Simulation summary

At the MS-B86bl level, tetragonal cesium rubidium barium phosphide (CsRbBa2P2) in No. 115 shows an electron effective mass of 0.30 mₑ. According to TPSS, monoclinic Pt2Ni2Ge3Si in No. 6 (remark: doubtful: it includes the strain energy of another functional's geometry) has an E_f of -0.4 eV atom⁻¹. According to PET-OMat-S+D3(BJ) (machine-learned potential), monoclinic mercury nitride (HgN3) in No. 14 (at a pressure of 2 GPa) has a cell volume per atom of 16 Å³/atom. At the HSEsol level, cubic Ti-V-W compound TiV4W in No. 216 shows a N(E) within ~0.2 eV of EF of 1.233 states/eV per atom. According to HSEsol, monoclinic Co-Ni-In compound CoNi3In2 in No. 8 has a N(E) within ~0.4 eV of EF of 0.290 states/eV per atom, a degree of spin polarisation around EF of -8.45 % and a maximum local spin moment of 1.887 Bohr magnetons. According to PBE0, orthorhombic GeSi5 in No. 21 ((001) biaxial strain, ε = +1.5%) has a calculated bandgap of 1.5 eV. According to PET-MAD-S 1.6+D3(BJ) (machine-learned potential), monoclinic SbCl5 in No. 14 (at a pressure of 4 GPa) (remark: without LO-TO splitting) has an ω_max(Γ) of 409 cm^-1. According to SevenNet-l3i5 (machine-learned potential), tetragonal Ca-La-Mg compound CaLaMg in No. 107 (remark: without LO-TO splitting) has an ω_max(Γ) of 196 cm^-1. At the AM05 level, CsTlSe in P4/nmm shows a median photon energy of the optical transitions of 3.597 eV. At the HSE level, rhombohedral lutetium indium selenide (LuInSe2) in No. 166 shows an electron effective mass of 0.90 mₑ. According to r²SCAN, tetragonal LiAsO2 in No. 129 has a calculated bandgap of 1.3 eV. At the SevenNet-l3i5 (machine-learned potential) level, monoclinic Mg2Zn6SeSTe6 in No. 8 shows a lowest ω_opt(Γ) (< 0 if imaginary) of 32.47 cm^-1.